Simulation summary

Q: What does r2SCAN give for SmNi2B2 [C2/c, monoclinic] (remark: 4f moments left out)?
A: The magnetic moment per atom is 0.00 μ_B/atom.

Task: estimate the r2SCAN result for Cu3Ga2Al3 [R3m].
Answer: magnetic moment per atom 0.00 μ_B/atom

Q: What does r2SCAN+rVV10 give for TiPtSb [F-43m, cubic]?
A: The magnetic moment per atom is 0.33 μ_B/atom.

Q: What does r2SCAN give for Ni5CuGe2 [P4/mmm]?
A: The magnetic moment per atom is 0.00 μ_B/atom.

Task: estimate the r2SCAN result for Sc5C2O3 [I4/mmm].
Answer: magnetic moment per atom 0.00 μ_B/atom

Task: estimate the optB86b-vdW result for Sc2CBr2 [P-3m1, trigonal].
Answer: magnetic moment per atom 0.00 μ_B/atom

Task: estimate the r2SCAN result for BaCdZnF6 [Cmcm, orthorhombic].
Answer: magnetic moment per atom 0.00 μ_B/atom

Task: estimate the r2SCAN+rVV10 result for Rb6Ba3P4S16 [P-42m, tetragonal].
Answer: magnetic moment per atom 0.00 μ_B/atom

Task: estimate the r2SCAN+rVV10 result for GaAlPS [R3m, rhombohedral].
Answer: magnetic moment per atom 0.00 μ_B/atom

Q: What does r2SCAN give for Ti2W4Al2C5 [P-6m2, hexagonal]?
A: The magnetic moment per atom is 0.00 μ_B/atom.

Q: What does r2SCAN give for Ir2Si [Pnma, orthorhombic]?
A: The magnetic moment per atom is 0.00 μ_B/atom.

Task: estimate the r2SCAN+rVV10 result for RbLaSe2 [R-3m, rhombohedral].
Answer: magnetic moment per atom 0.00 μ_B/atom

Task: estimate the r2SCAN result for thallium hexafluorosilicate [Fm-3m, cubic].
Answer: magnetic moment per atom 0.00 μ_B/atom

Task: estimate the r2SCAN result for Zr2CoAg2 [I4/mmm, tetragonal].
Answer: magnetic moment per atom 0.00 μ_B/atom

Task: estimate the r2SCAN result for cubic hafnium(IV) nitride.
Answer: magnetic moment per atom 0.00 μ_B/atom

Q: What does r2SCAN+rVV10 give for LaAlN2 [P21/c]?
A: The magnetic moment per atom is 0.00 μ_B/atom.

Task: estimate the r2SCAN result for MgPt2Sb [Fm-3m, cubic].
Answer: magnetic moment per atom 0.00 μ_B/atom

Task: estimate the r2SCAN result for La3CuHfS7 [P63, hexagonal] (remark: the magnetic order is undecided).
Answer: magnetic moment per atom 0.01 μ_B/atom

Q: What does r2SCAN give for Y2Be2SiO7 [P-421m, tetragonal]?
A: The magnetic moment per atom is 0.00 μ_B/atom.

Q: What does r2SCAN give for LaThCu4 [P6/mmm]?
A: The magnetic moment per atom is 0.00 μ_B/atom.

Q: What does r2SCAN give for YNpO4 [R-3m]?
A: The magnetic moment per atom is 0.00 μ_B/atom.

Q: What does r2SCAN+rVV10 give for Na4Li2SnO5 [I4mm, tetragonal]?
A: The magnetic moment per atom is 0.00 μ_B/atom.

Task: estimate the r2SCAN+rVV10 result for LaPd3S4 [Pm-3n, cubic].
Answer: magnetic moment per atom 0.00 μ_B/atom

Q: What does PBEsol give for SrCuSi [P63/mmc, hexagonal]?
A: The magnetic moment per atom is 0.00 μ_B/atom.